DFT results

Crystal & Symmetry & System & Functional & Result & expt. \\
\hline
Li6MgU2O7N2 & C2/m & - & r2SCAN & modulus of rigidity (G) 69 GPa; Young's modulus (Y) 169 GPa & - \\
Mo3Te3Tl & #176 & (21-30) surface plane & r2SCAN+rVV10 & γ_surf 0.32 J/m² & - \\
K10O16P4Sn & #1 & gap: G0W0 & the Bethe-Salpeter equation (on r2SCAN's bands) & E_b^BSE (lowest singlet exciton) 1.469 eV; energy offset ΔE of the lowest optically bright exciton from the lowest singlet state 0.000 meV; offset above S_1 of the lowest singlet exciton that is not optically dark 0.000 meV; total oscillator strength of the lowest bright exciton 0.49 per nm³; lowest bright exciton oscillator strength for optimally polarised light 1.5 per nm³; singlet–triplet exchange splitting of the lowest exciton 1456.9 meV & - \\
BiCu2Y5 & #140 & - & r2SCAN & net spin moment 0.00 μB/atom & - \\
FeNi4 & #87 & - & r2SCAN & volumetric mass density 8.95 g/cm3; E_compound − E_competing phases 44 meV atom⁻¹; cohesive energy per atom 4.72 eV per atom; total density of states (TDOS) at E_F 1.01 per eV per atom & Fe0.2Ni0.8 (alloy, fcc, Fm-3m): density = 8.65 g/cm³ (298 K) \\
K4MgBi2 & R-3m & - & r2SCAN & ΔH_f -0.49 eV per atom & - \\
Cu2Hg3S6Si & #19 & - & HSE06 & computed E_g (direct) 1.64 eV & - \\
HoCo3B2 & P6/mmm & - & r2SCAN & ΔH_f -0.44 eV per atom & - \\
omega-zirconium & #191 & - & anisotropic Eliashberg theory in r2SCAN & anisotropic Eliashberg T_c (r2SCAN, with any spin-orbit correction) 2.1 K & - \\
Be3MnNi4 & #123 & - & r2SCAN & mean atomic volume 9.5 A^3/atom & - \\
Pd2PtZnAl2 & Pmc21 & - & r2SCAN & volumetric mass density 10.29 g/cm3; E_compound − E_competing phases 53 meV atom⁻¹; cohesive energy per atom 4.59 eV per atom; total density of states (TDOS) at E_F 0.35 per eV per atom & - \\
CdPb2S3 & #164 & temperature: 600 & self-consistent phonons (a learned potential corrected by r2SCAN, on DFT's structure as the potential relaxed it when warm) & minimum T with no imaginary phonon modes (SCPH + r²SCAN-corrected MLIP) 0.0 K; anharmonicity measure σ^A at 600 K without zero-point motion (SCPH, r2SCAN-corrected potential) 0.49 & - \\